Relaxed structures from a DFT study of an O vacancy near the interface of amorphous ZrO2 on amorphous SiO2

They can include metastable forms and reference structures, such as a clean host or a free molecule. Learned potentials proposed many of the starting structures, and made any amorphous part.

A periodic cell (O149Si35Zr40, charge +1, net moment 1 μB), relaxed in r2SCAN:
224
Lattice="11 0 0 0 11 0 0 0 24.5741" pbc="T T T"
O 5.275 10.1 0.01
O 6.998 3.671 0.101
Zr 8.056 7.327 0.15
Si 7.97 2.363 0.202
Zr 3.398 10.957 0.172
O 1.296 3.234 0.528
O 0.694 8.729 0.587
Zr 4.312 7.751 0.809
O 7.001 1.239 0.921
O 1.614 0.38 1.018
O 9.294 2.781 1.083
Zr 10.602 4.608 1.174
O 6.224 7.969 1.253
O 9.004 8.718 1.438
Zr 10.815 10.477 1.443
O 8.746 5.823 1.508
Zr 7.241 10.069 1.508
O 3.945 0.965 1.854
O 3.325 9.296 1.871
O 8.985 0.15 2.036
Zr 2.158 2.125 2.153
O 0.655 5.871 2.288
O 3.494 6.746 2.416
O 4.135 3.41 2.565
O 0.159 1.343 2.83
Zr 5.648 1.996 2.756
O 5.789 10.806 2.944
O 7.38 3.035 3.001
O 0.219 9.198 3.019
Zr 9.241 1.91 3.166
Zr 7.898 5.018 3.244
Zr 1.686 7.668 3.2
O 9.818 4.127 3.257
O 7.505 9.138 3.353
O 1.461 3.45 3.473
Zr 9.342 8.318 3.46
Zr 3.71 10.441 3.532
Zr 4.013 5.142 3.701
O 5.988 5.537 3.703
O 2.512 0.992 3.955
O 8.177 0.625 4.423
Zr 0.37 5.037 4.394
O 8.376 6.676 4.39
O 10.946 7.154 4.447
O 2.762 8.762 4.504
O 2.218 6.003 4.58
O 5.38 1.709 4.687
Zr 6.671 10.132 4.92
Zr 1.163 2.009 5.139
O 10.033 2.343 5.224
O 4.671 10.205 5.272
O 3.882 3.89 5.363
O 9.27 9.129 5.371
O 7.643 4.425 5.513
O 6.171 8.189 5.548
O 0.313 0.167 5.733
O 4.48 6.306 5.657
Zr 6.55 6.223 5.813
O 1.281 3.932 5.895
O 10.184 5.335 6.103
Zr 9.229 0.349 6.151
Zr 4.147 8.398 6.244
Zr 9.85 7.343 6.315
Zr 4.494 2.232 6.44
O 2.448 1.65 6.724
Zr 9.075 3.642 6.676
Zr 2.795 5.175 6.675
O 7.31 10.661 6.777
O 8.076 6.807 7.162
O 0.51 8.059 7.218
O 8.422 1.835 7.254
Zr 0.895 10.105 7.298
O 2.837 9.732 7.413
O 4.905 0.577 7.636
O 3.204 7.03 7.588
O 5.97 2.901 7.696
O 9.861 10.349 7.861
O 3.463 3.7 8.017
O 5.118 8.772 8.002
O 0.048 3.035 8.122
O 1.282 5.504 8.117
O 5.855 5.779 8.173
Zr 6.797 0.983 8.348
O 8.816 4.25 8.602
Zr 1.863 2.264 8.677
O 1.01 0.422 8.825
Zr 1.683 7.399 8.928
Zr 7.821 6.072 9.094
Zr 4.021 10.377 9.085
O 9.842 6.532 9.336
Zr 5.131 4.013 9.379
Zr 10.854 4.638 9.359
Zr 4.904 7.382 9.441
O 3.416 1.344 9.658
O 0.437 8.929 9.743
O 6.08 10.475 9.736
O 8.456 1.125 9.77
O 3.188 8.528 9.771
O 6.943 7.647 9.912
Zr 10.145 10.792 9.861
O 3.78 5.804 10.061
O 6.006 2.233 10.186
O 6.885 4.666 10.328
O 1.409 3.542 10.438
O 1.08 6.241 10.617
Zr 7.999 2.929 10.712
O 9.084 9.289 10.825
O 9.854 3.771 11.04
Zr 10.421 7.654 11.057
O 10.886 0.956 11.233
O 4.026 3.672 11.19
Zr 7.058 9.383 11.15
O 5.106 8.333 11.435
O 3.874 10.597 11.434
Zr 4.21 1.687 11.597
Zr 2.613 5.087 11.639
O 8.898 6.629 11.974
Zr 0.239 2.654 12.099
O 7.363 10.91 12.333
Si 4.17 9.303 12.357
O 2.374 1.929 12.541
O 7.948 2.437 12.596
O 0.401 7.688 12.748
O 5.498 1.618 13.076
O 7.25 8.205 13.137
Si 7.06 1.218 13.22
O 1.01 4.36 13.234
O 3.48 5.923 13.223
O 2.91 8.69 13.164
Si 8.356 7.013 13.427
O 5.206 9.743 13.565
Si 1.844 1.436 14.026
O 0.301 1.876 13.959
O 7.665 5.806 14.244
O 2.017 10.867 14.164
Si 0.056 7.544 14.31
Si 6.164 8.676 14.307
O 9.444 7.719 14.407
O 9.645 4.189 14.537
Si 2.283 9.343 14.526
Si 4.33 6.055 14.589
O 5.367 7.319 14.598
Si 0.246 4.568 14.696
O 7.481 0.939 14.752
O 5.057 4.616 14.809
O 0.448 6.142 14.983
O 2.763 2.176 15.107
O 0.91 8.689 15.05
Si 8.354 4.803 15.325
O 7.044 9.397 15.455
O 3.344 9.253 15.741
O 7.215 3.805 15.932
Si 7.647 10.861 15.919
O 3.523 6.317 15.991
O 0.67 3.842 16.081
Si 5.599 3.893 16.161
O 4.951 2.431 16.438
O 9.183 10.875 16.453
Si 3.405 1.984 16.575
O 8.943 5.645 16.576
O 3.168 0.484 17.087
O 0.308 1.37 17.079
O 6.769 0.297 17.201
Si 3.362 9.905 17.215
Si 0.9 2.884 17.358
O 5.062 4.767 17.438
Si 4.3 6.21 17.42
O 2.504 2.869 17.596
O 5.536 7.241 17.607
Si 9.994 0.6 17.657
O 4.787 9.7 17.884
Si 8.962 5.725 18.178
O 2.342 9.12 18.195
Si 6.161 10.346 18.335
O 9.136 1.729 18.473
O 3.241 6.586 18.587
O 0.179 3.367 18.737
O 10.321 6.444 18.672
O 7.108 9.071 18.659
O 8.735 4.271 18.828
O 7.781 6.59 18.774
Si 6.543 7.559 18.828
O 10.328 10.488 18.796
Si 9.669 3.049 19.258
Si 2.619 7.934 19.272
O 5.937 0.195 19.674
O 1.248 7.566 19.98
Si 10.712 7.153 20.063
O 5.894 7.309 20.29
Si 9.825 10.107 20.283
O 9.872 8.505 20.423
O 3.599 8.478 20.466
O 8.361 10.663 20.68
Si 6.947 0.416 20.895
O 9.567 2.873 20.882
O 7.124 2 21.047
O 10.496 6.089 21.279
Si 4.671 7.587 21.295
O 10.842 10.862 21.343
Si 8.253 2.832 21.838
O 3.916 6.23 21.75
O 7.645 4.282 22.198
O 6.215 10.848 22.221
O 5.304 8.375 22.599
Si 0.203 0.385 22.805
O 0.896 1.852 22.797
Si 10.639 6.485 22.841
O 2.482 4.168 22.906
O 1.024 7.402 22.885
O 5.069 4.257 23.014
Si 3.756 5.215 23.014
Si 6.114 9.631 23.244
O 8.516 2.052 23.257
O 9.414 7.391 23.319
Si 6.593 4.612 23.401
Si 1.97 2.807 23.632
Si 1.395 8.691 23.749
O 6.731 6.141 23.82
O 2.969 9.031 23.85
O 3.199 1.782 23.928
O 10.72 5.241 23.881
O 7.515 9.3 23.972
O 10.323 10.986 24.045
O 3.705 6.16 24.325

A periodic cell (O149Si35Zr40), relaxed in r2SCAN:
224
Lattice="11 0 0 0 11 0 0 0 24.5741" pbc="T T T"
O 7 3.695 0.091
Zr 8.032 7.344 0.117
Si 7.971 2.385 0.205
Zr 3.38 10.911 0.244
O 1.208 3.242 0.509
O 0.741 8.804 0.565
Zr 4.26 7.716 0.782
O 7.011 1.27 0.95
O 9.286 2.815 1.09
O 1.631 0.383 1.153
Zr 10.622 4.635 1.164
O 6.179 7.984 1.191
O 8.991 8.725 1.413
Zr 10.806 10.479 1.391
O 8.719 5.853 1.497
Zr 7.24 10.082 1.494
O 3.988 0.932 1.92
O 3.362 9.314 1.903
O 8.982 0.149 2.059
Zr 2.233 2.182 2.098
O 0.635 5.921 2.304
O 3.454 6.745 2.417
O 4.156 3.415 2.541
Zr 5.669 1.993 2.758
O 0.167 1.448 2.91
O 7.38 3.058 3.018
O 0.196 9.191 3.021
O 5.828 10.811 2.972
Zr 9.241 1.922 3.154
Zr 7.89 5.037 3.212
Zr 1.665 7.705 3.203
O 9.814 4.16 3.258
O 7.485 9.097 3.322
O 1.525 3.53 3.429
Zr 9.335 8.314 3.429
Zr 3.725 10.473 3.554
Zr 3.982 5.14 3.689
O 5.967 5.532 3.699
O 2.536 1.041 3.951
O 8.163 0.625 4.426
Zr 0.362 5.065 4.38
O 8.364 6.668 4.388
O 10.93 7.174 4.463
O 2.744 8.791 4.528
O 2.205 6.03 4.604
O 5.362 1.722 4.691
Zr 6.7 10.097 4.907
Zr 1.131 2.028 5.055
O 9.997 2.361 5.231
O 4.699 10.2 5.284
O 3.863 3.896 5.361
O 9.214 9.134 5.352
O 7.62 4.419 5.529
O 6.168 8.172 5.552
O 0.285 0.182 5.679
O 4.465 6.305 5.653
Zr 6.534 6.205 5.796
O 1.256 3.927 5.873
Zr 9.209 0.376 6.143
O 10.172 5.351 6.106
Zr 4.143 8.394 6.231
Zr 9.823 7.361 6.301
Zr 4.459 2.223 6.422
O 2.411 1.637 6.698
Zr 9.067 3.656 6.663
Zr 2.771 5.181 6.658
O 7.305 10.662 6.785
O 8.058 6.798 7.159
O 0.488 8.088 7.21
Zr 0.902 10.136 7.232
O 8.401 1.851 7.259
O 2.829 9.718 7.411
O 4.88 0.572 7.635
O 3.198 7.027 7.59
O 5.935 2.893 7.694
O 9.876 10.351 7.835
O 3.434 3.697 8.011
O 5.107 8.77 8.002
O 0.043 3.037 8.134
O 1.258 5.521 8.104
O 5.835 5.77 8.175
Zr 6.778 0.978 8.332
Zr 1.853 2.257 8.645
O 8.812 4.245 8.609
O 1.015 0.405 8.798
Zr 1.661 7.418 8.905
Zr 7.805 6.06 9.081
Zr 4.002 10.374 9.08
O 9.823 6.531 9.347
Zr 5.115 4.004 9.368
Zr 10.85 4.643 9.358
Zr 4.889 7.377 9.43
O 3.4 1.345 9.659
O 6.063 10.47 9.734
O 8.443 1.106 9.76
O 3.172 8.522 9.772
O 0.422 8.928 9.767
Zr 10.151 10.769 9.835
O 6.929 7.632 9.912
O 3.776 5.793 10.061
O 5.993 2.225 10.187
O 6.873 4.651 10.318
O 1.407 3.55 10.436
O 1.074 6.248 10.606
Zr 7.999 2.916 10.688
O 9.071 9.277 10.812
O 9.85 3.764 11.038
Zr 10.412 7.644 11.06
Zr 7.048 9.376 11.134
O 10.886 0.952 11.2
O 4.02 3.668 11.195
O 5.097 8.327 11.434
O 3.865 10.594 11.436
Zr 4.216 1.683 11.587
Zr 2.607 5.087 11.627
O 8.9 6.615 11.995
Zr 0.241 2.644 12.076
O 7.358 10.891 12.333
Si 4.165 9.299 12.354
O 2.374 1.918 12.533
O 7.949 2.42 12.575
O 0.398 7.685 12.752
O 5.502 1.608 13.076
O 7.243 8.195 13.135
Si 7.065 1.207 13.212
O 0.996 4.354 13.224
O 3.47 5.919 13.225
O 2.904 8.686 13.162
Si 8.354 7.012 13.441
O 5.198 9.737 13.565
O 0.295 1.869 13.941
Si 1.837 1.428 14.014
O 1.995 10.858 14.161
O 7.663 5.815 14.273
Si 0.052 7.538 14.313
Si 6.16 8.673 14.303
O 9.441 7.727 14.416
O 9.632 4.18 14.537
Si 2.279 9.338 14.524
Si 4.321 6.053 14.588
O 5.36 7.317 14.602
O 7.505 0.929 14.742
Si 0.235 4.556 14.685
O 5.052 4.615 14.809
O 0.434 6.131 14.98
O 2.759 2.163 15.098
O 0.915 8.672 15.059
Si 8.353 4.797 15.339
O 7.051 9.391 15.446
O 3.348 9.258 15.732
O 7.208 3.799 15.935
Si 7.668 10.85 15.912
O 3.517 6.313 15.992
O 0.668 3.829 16.065
Si 5.592 3.889 16.16
O 4.944 2.426 16.431
O 9.201 10.855 16.456
Si 3.398 1.979 16.567
O 8.953 5.617 16.597
O 3.159 0.482 17.085
O 0.313 1.361 17.073
O 6.793 0.288 17.193
Si 3.372 9.904 17.209
Si 0.894 2.878 17.349
O 5.055 4.762 17.436
Si 4.287 6.202 17.426
O 2.501 2.871 17.583
O 5.512 7.241 17.629
Si 10.008 0.581 17.669
O 4.803 9.714 17.862
Si 8.951 5.699 18.202
O 2.364 9.109 18.187
Si 6.178 10.344 18.329
O 9.144 1.717 18.468
O 3.222 6.565 18.59
O 0.173 3.368 18.721
O 10.305 6.41 18.707
O 7.1 9.055 18.668
O 8.719 4.244 18.846
O 7.753 6.562 18.766
Si 6.529 7.547 18.848
O 10.36 10.489 18.813
Si 9.674 3.032 19.266
Si 2.619 7.925 19.273
O 5.959 0.211 19.654
O 1.234 7.582 19.953
Si 10.706 7.153 20.082
O 5.887 7.292 20.313
Si 9.863 10.107 20.314
O 9.844 8.493 20.399
O 3.6 8.461 20.466
O 8.382 10.667 20.656
Si 6.976 0.42 20.876
O 9.6 2.858 20.887
O 7.155 2.004 21.029
O 10.535 6.118 21.324
Si 4.663 7.58 21.321
O 10.872 10.797 21.382
Si 8.285 2.816 21.843
O 3.901 6.228 21.783
O 7.688 4.277 22.185
O 6.221 10.851 22.185
O 5.298 8.396 22.606
O 1.112 1.638 22.832
Si 0.437 0.099 22.877
O 2.51 4.091 22.901
O 5.103 4.229 22.944
Si 10.689 6.607 22.867
O 1.015 7.577 22.854
Si 3.769 5.157 23.013
Si 6.106 9.665 23.241
O 8.498 2.049 23.268
O 9.398 7.443 23.304
Si 6.613 4.61 23.365
Si 1.982 2.748 23.671
Si 1.4 8.928 23.669
O 6.735 6.144 23.763
O 10.789 5.376 23.93
O 3.032 8.979 23.934
O 7.509 9.326 23.96
O 10.357 0.051 24.072
O 3.234 1.897 24.272
O 3.741 6.057 24.353
O 5.301 10.207 24.569

A periodic cell (O149Si35Zr40, charge +1, net moment 1 μB), relaxed in r2SCAN:
224
Lattice="11 0 0 0 11 0 0 0 24.5741" pbc="T T T"
O 6.979 3.711 0.117
Si 7.939 2.402 0.225
Zr 8.039 7.324 0.187
Zr 3.439 10.954 0.234
O 1.224 3.239 0.555
Zr 4.31 7.756 0.791
O 6.981 1.286 0.966
O 9.275 2.819 1.084
O 0.999 8.436 1.053
O 1.657 0.344 1.162
Zr 10.6 4.599 1.199
O 6.232 8.007 1.206
O 9.123 8.746 1.414
Zr 7.268 10.118 1.485
O 8.727 5.905 1.607
Zr 10.903 10.396 1.588
O 9.063 0.203 1.842
O 3.997 0.977 1.909
O 3.499 9.366 1.862
Zr 2.222 2.159 2.15
O 0.677 5.836 2.306
O 3.495 6.778 2.41
O 4.126 3.432 2.57
Zr 5.659 2.017 2.788
O 0.162 1.327 2.884
O 7.393 3.045 3.035
O 5.85 10.829 2.969
Zr 9.258 1.911 3.14
Zr 1.647 7.684 3.118
O 0.15 9.333 3.207
O 9.822 4.12 3.266
Zr 7.894 5.015 3.311
O 7.505 9.1 3.276
Zr 9.309 8.265 3.442
O 1.464 3.447 3.473
Zr 3.746 10.466 3.555
Zr 4.003 5.169 3.709
O 5.983 5.539 3.732
O 2.538 1.024 3.966
O 8.232 0.567 4.342
Zr 0.386 5.04 4.392
O 10.934 7.154 4.398
O 2.764 8.777 4.442
O 8.366 6.674 4.458
O 2.216 6.009 4.578
O 5.372 1.723 4.707
Zr 6.71 10.068 4.902
Zr 1.152 2.001 5.119
O 10.018 2.336 5.225
O 4.713 10.19 5.28
O 3.876 3.9 5.367
O 9.188 9.112 5.353
O 7.647 4.423 5.547
O 6.17 8.156 5.536
O 0.304 0.159 5.726
O 4.462 6.308 5.667
O 1.271 3.923 5.896
Zr 6.533 6.2 5.875
Zr 9.222 0.356 6.127
O 10.187 5.348 6.098
Zr 4.127 8.394 6.223
Zr 9.82 7.346 6.299
Zr 4.473 2.239 6.445
O 2.43 1.647 6.728
Zr 9.105 3.64 6.694
Zr 2.78 5.176 6.673
O 7.3 10.681 6.743
O 8.409 1.84 7.237
O 8.075 6.815 7.194
O 0.487 8.063 7.202
Zr 0.882 10.107 7.293
O 2.825 9.729 7.396
O 4.893 0.576 7.631
O 3.188 7.03 7.588
O 5.954 2.9 7.703
O 9.845 10.357 7.844
O 3.45 3.703 8.021
O 5.106 8.765 7.981
O 0.034 3.042 8.128
O 1.268 5.506 8.121
O 5.857 5.776 8.159
Zr 6.786 0.985 8.332
O 8.812 4.247 8.617
Zr 1.851 2.263 8.674
O 0.994 0.423 8.824
Zr 1.664 7.403 8.917
Zr 7.823 6.072 9.117
Zr 4.013 10.377 9.073
Zr 5.12 4.009 9.385
Zr 10.853 4.641 9.379
O 9.84 6.528 9.361
Zr 4.891 7.384 9.429
O 3.404 1.343 9.655
O 0.423 8.933 9.735
O 6.071 10.469 9.721
O 8.444 1.127 9.756
O 3.176 8.529 9.759
O 6.928 7.647 9.909
Zr 10.131 10.795 9.851
O 3.788 5.799 10.068
O 5.995 2.231 10.189
O 6.872 4.665 10.332
O 1.404 3.545 10.446
O 1.086 6.25 10.622
Zr 7.995 2.928 10.704
O 9.074 9.288 10.821
O 9.848 3.771 11.053
Zr 10.421 7.661 11.066
Zr 7.047 9.382 11.144
O 10.863 0.961 11.23
O 4.017 3.671 11.198
O 5.094 8.331 11.428
O 3.87 10.596 11.432
Zr 4.204 1.683 11.596
Zr 2.615 5.093 11.652
O 8.901 6.623 11.979
Zr 0.237 2.652 12.106
O 7.354 10.912 12.322
Si 4.164 9.301 12.355
O 2.369 1.929 12.547
O 7.939 2.438 12.588
O 0.403 7.687 12.755
O 5.49 1.615 13.076
O 7.244 8.193 13.126
Si 7.054 1.219 13.213
O 1.002 4.362 13.245
O 3.478 5.918 13.249
O 2.905 8.689 13.164
Si 8.356 7.009 13.432
O 5.206 9.736 13.56
Si 1.843 1.435 14.033
O 0.301 1.878 13.967
O 2.011 10.865 14.159
O 7.673 5.81 14.265
Si 0.053 7.546 14.317
Si 6.168 8.672 14.301
O 9.442 7.725 14.406
Si 2.279 9.344 14.526
O 9.647 4.194 14.577
Si 4.335 6.054 14.613
O 5.371 7.319 14.611
O 7.487 0.939 14.74
Si 0.25 4.571 14.714
O 5.063 4.616 14.83
O 0.447 6.148 14.996
O 2.768 2.162 15.118
O 0.905 8.693 15.055
Si 8.358 4.816 15.359
O 7.065 9.393 15.435
O 3.34 9.252 15.737
Si 7.673 10.854 15.899
O 7.222 3.811 15.957
O 3.547 6.323 16.025
O 0.69 3.853 16.099
Si 5.605 3.883 16.178
O 4.965 2.416 16.437
O 9.213 10.88 16.42
Si 3.418 1.972 16.583
O 8.931 5.664 16.617
O 3.189 0.473 17.104
O 0.329 1.372 17.065
O 6.808 0.274 17.191
Si 3.384 9.893 17.215
Si 0.918 2.881 17.368
O 5.057 4.739 17.462
Si 4.316 6.192 17.457
Si 10.023 0.585 17.638
O 2.523 2.862 17.603
O 5.571 7.197 17.672
O 4.824 9.671 17.844
Si 8.979 5.707 18.223
O 2.375 9.111 18.209
Si 6.193 10.317 18.314
O 9.167 1.697 18.484
O 3.256 6.578 18.62
O 10.353 6.395 18.722
O 7.133 9.045 18.673
O 10.368 10.453 18.749
O 0.199 3.342 18.756
O 8.752 4.236 18.835
O 7.812 6.564 18.864
Si 6.573 7.537 18.89
Si 9.689 3.019 19.274
Si 2.644 7.935 19.297
O 5.974 0.186 19.64
O 1.274 7.577 20.013
Si 10.742 7.147 20.094
Si 9.886 10.096 20.251
O 5.924 7.325 20.362
O 9.876 8.491 20.398
O 3.63 8.487 20.483
O 8.43 10.687 20.647
Si 6.994 0.4 20.852
O 9.573 2.853 20.904
O 7.133 1.985 21.037
O 10.555 6.12 21.343
Si 4.673 7.59 21.339
O 10.946 10.803 21.293
Si 8.245 2.82 21.845
O 3.896 6.237 21.773
O 7.635 4.272 22.197
O 6.265 10.794 22.158
O 5.277 8.375 22.671
Si 10.996 0.409 22.793
O 0.97 1.74 22.867
O 2.464 4.146 22.933
Si 10.609 6.524 22.906
O 5.061 4.261 23.004
Si 3.736 5.203 23.027
O 0.954 7.451 23.107
Si 6.144 9.64 23.241
O 8.463 2.05 23.284
O 9.352 7.42 23.316
Si 6.583 4.625 23.392
Si 1.946 2.794 23.685
O 6.737 6.152 23.81
O 0.448 10.095 23.776
O 10.629 5.258 23.924
O 2.895 9.084 23.937
O 7.55 9.335 23.983
O 3.193 1.86 24.143
Si 1.325 8.676 24.06
O 3.695 6.142 24.34
O 5.325 10.195 24.551

A periodic cell (O149Si35Zr40), relaxed in r2SCAN:
224
Lattice="11 0 0 0 11 0 0 0 24.5741" pbc="T T T"
Zr 3.31 10.915 0.106
O 6.964 3.657 0.156
Zr 7.964 7.329 0.212
Si 7.975 2.385 0.26
O 1.151 3.368 0.621
Zr 4.255 7.726 0.798
O 7.006 1.252 0.962
O 0.94 8.314 1.089
O 1.616 0.301 1.225
O 9.27 2.836 1.151
Zr 10.552 4.63 1.229
O 6.183 8.074 1.206
O 9.091 8.733 1.393
Zr 7.265 10.117 1.473
Zr 10.878 10.307 1.494
O 8.679 5.938 1.658
O 9.097 0.193 1.825
O 3.998 0.932 1.864
O 3.425 9.326 1.854
Zr 2.262 2.166 2.082
O 0.645 5.848 2.343
O 3.465 6.741 2.422
O 4.16 3.417 2.555
Zr 5.65 1.984 2.744
O 5.848 10.8 2.945
O 0.196 1.434 2.955
O 7.383 3.017 3.047
Zr 9.281 1.897 3.147
Zr 1.629 7.687 3.129
O 0.114 9.31 3.18
O 9.818 4.125 3.298
Zr 7.871 4.981 3.339
O 7.513 9.09 3.271
Zr 9.299 8.227 3.424
O 1.566 3.499 3.474
Zr 3.738 10.461 3.497
Zr 3.974 5.13 3.708
O 5.963 5.516 3.737
O 2.58 1.039 3.943
O 8.234 0.539 4.334
Zr 0.399 5.031 4.399
O 10.925 7.146 4.423
O 8.347 6.656 4.48
O 2.738 8.777 4.458
O 2.216 6.006 4.621
O 5.386 1.691 4.684
Zr 6.699 10.058 4.883
Zr 1.156 1.996 5.045
O 10.008 2.321 5.24
O 4.701 10.17 5.247
O 9.185 9.089 5.341
O 3.886 3.877 5.378
O 6.163 8.145 5.527
O 7.639 4.403 5.56
O 0.299 0.145 5.676
O 4.462 6.29 5.669
O 1.269 3.891 5.906
Zr 6.527 6.191 5.868
Zr 9.222 0.336 6.109
O 10.187 5.33 6.116
Zr 4.121 8.377 6.197
Zr 9.815 7.338 6.289
Zr 4.47 2.185 6.406
O 2.429 1.601 6.696
Zr 9.113 3.616 6.684
Zr 2.78 5.151 6.672
O 7.298 10.655 6.733
O 8.408 1.813 7.234
O 8.071 6.804 7.197
O 0.49 8.049 7.196
Zr 0.898 10.097 7.229
O 2.831 9.691 7.405
O 4.891 0.535 7.628
O 3.183 7.01 7.576
O 5.947 2.855 7.683
O 9.864 10.314 7.811
O 3.446 3.658 8.017
O 5.11 8.72 7.976
O 0.04 3.014 8.139
O 1.272 5.486 8.138
O 5.858 5.74 8.148
Zr 6.788 0.95 8.316
Zr 1.861 2.225 8.632
O 8.819 4.204 8.626
O 0.993 0.388 8.779
Zr 1.669 7.393 8.9
Zr 7.828 6.03 9.093
Zr 4.016 10.338 9.069
Zr 5.13 3.967 9.356
Zr 10.86 4.61 9.384
O 9.827 6.483 9.403
Zr 4.901 7.35 9.427
O 8.457 1.083 9.737
O 3.393 1.288 9.66
O 0.434 8.908 9.735
O 6.075 10.423 9.718
O 3.191 8.49 9.77
Zr 10.147 10.745 9.815
O 6.936 7.583 9.936
O 3.801 5.752 10.032
O 6.008 2.184 10.17
O 6.881 4.62 10.319
O 1.424 3.509 10.433
O 1.101 6.243 10.642
Zr 8.018 2.892 10.671
O 9.076 9.236 10.784
O 9.874 3.712 11.049
Zr 10.456 7.648 11.086
Zr 7.06 9.343 11.134
O 10.896 0.901 11.199
O 4.04 3.623 11.173
O 5.114 8.295 11.452
O 3.885 10.556 11.459
Zr 4.242 1.642 11.579
Zr 2.626 5.043 11.605
Zr 0.27 2.584 12.081
O 9.032 6.589 12.114
O 7.402 10.885 12.286
Si 4.212 9.279 12.39
O 2.412 1.884 12.547
O 7.962 2.412 12.562
O 0.437 7.898 12.762
O 5.531 1.571 13.071
O 7.307 8.174 13.141
Si 7.099 1.181 13.188
O 1.035 4.323 13.185
O 3.514 5.906 13.166
O 3.006 8.671 13.281
Si 8.454 7.051 13.526
O 5.288 9.735 13.562
O 0.339 1.823 13.949
Si 1.892 1.423 14.043
O 2.109 10.864 14.247
Si 0.127 7.634 14.317
Si 6.221 8.649 14.305
O 7.757 5.896 14.412
O 9.66 4.164 14.478
Si 4.339 6.053 14.54
O 9.52 7.835 14.476
Si 0.258 4.581 14.625
O 5.389 7.308 14.588
Si 2.406 9.351 14.64
O 7.581 0.883 14.701
O 5.078 4.624 14.787
O 0.459 6.161 14.853
O 2.781 2.22 15.114
O 1.042 8.663 15.154
Si 8.43 4.769 15.371
O 7.127 9.343 15.448
O 3.47 6.325 15.903
O 3.475 9.313 15.862
Si 7.669 10.835 15.906
O 7.228 3.825 15.956
O 0.702 3.902 16.024
Si 5.608 3.95 16.169
O 4.92 2.518 16.511
Si 3.373 2.046 16.606
O 9.171 5.429 16.647
O 9.145 10.906 16.591
O 6.64 0.27 17.059
O 3.089 0.546 17.11
O 0.244 1.487 17.08
Si 0.859 2.989 17.342
Si 3.367 9.984 17.337
O 5.096 4.912 17.394
Si 4.198 6.275 17.36
O 2.462 2.946 17.605
O 5.273 7.466 17.613
Si 9.985 0.693 17.742
Si 8.906 5.756 18.199
O 2.322 9.112 18.218
O 4.694 9.952 18.212
O 7.557 6.572 18.33
Si 6.194 10.443 18.354
O 9.12 1.835 18.543
O 3.093 6.524 18.516
O 7.062 9.101 18.642
O 0.119 3.524 18.694
Si 6.436 7.605 18.735
O 10.13 6.632 18.764
O 10.449 10.64 18.883
O 8.679 4.394 19.033
Si 9.659 3.158 19.332
Si 2.583 7.89 19.265
O 6.316 0.418 19.596
O 1.233 7.527 20.013
Si 10.671 7.245 20.149
O 5.932 7.254 20.241
O 3.622 8.385 20.421
Si 10.102 10.26 20.427
O 9.965 8.651 20.533
Si 7.182 0.504 20.927
O 8.666 10.88 20.857
O 9.656 2.952 20.955
O 7.213 2.08 21.202
O 10.434 6.152 21.328
Si 4.708 7.536 21.27
O 0.273 10.855 21.383
O 3.961 6.186 21.757
Si 8.378 2.887 21.957
O 6.324 10.767 22.073
O 7.741 4.328 22.328
O 5.325 8.363 22.557
Si 1.19 0.225 22.7
O 2.461 4.17 22.939
Si 10.493 6.491 22.91
O 0.866 1.863 22.991
O 5.087 4.207 22.989
Si 3.77 5.171 23.023
O 0.866 7.362 23.127
Si 6.116 9.651 23.183
O 9.242 7.396 23.313
O 8.606 2.066 23.362
Si 6.585 4.597 23.449
Si 1.877 2.893 23.767
O 0.393 9.988 23.846
O 10.496 5.219 23.916
O 6.648 6.117 23.911
O 2.866 8.873 23.997
O 7.493 9.35 23.99
Si 1.271 8.565 24.098
O 3.726 6.088 24.344
O 3.087 2.024 24.427
O 5.217 10.231 24.418
